[TPSS] BaNi2PAs in P4mm, moments aligned ferromagnetically (remark: doubtful: it includes the strain energy of another functional's geometry): enthalpy of formation = -0.6 eV atom⁻¹